[PBEsol on HSE06 geometries] monoclinic HfO2 (P21/c), Ba on Hf's site next to Nb on Hf's site, charge 0, spin 1/2, about C1 symmetry, nucleus: Hf with 7 O at 1.97 to 2.46 Å, 2.26 Å from the atom with the most spin (remark: this charge is never the stable one; the isotropic part lacks core polarization): ¹⁷⁷Hf Fermi contact hyperfine interaction = -16.3 MHz, ¹⁷⁷Hf anisotropic hyperfine parameter b (A∥ = a + 2b) = -0.38 MHz